We ran PET-OMat-S (machine-learned potential) on NbWAl (No. 74) (remark: without LO-TO splitting) and found that its highest zone-center phonon frequency is 505 cm-1.
We ran r²SCAN on ZrMn2O6 (No. 162) (remark: not the ground state) and found that its lowest optical phonon at the zone centre (negative if imaginary) is 197.6 cm⁻¹.
When Mg4Si3GeN8 (P1) (+2.4% uniaxial strain along [010]) is calculated with HSE06+BSE, the refractive index at 589 nm with excitons is 2.210.
We ran B1WC on ScGaAl2N4 (No. 65) (+1.5% uniaxial strain along [100]) and found that its theoretical smallest direct gap is 3.452 eV.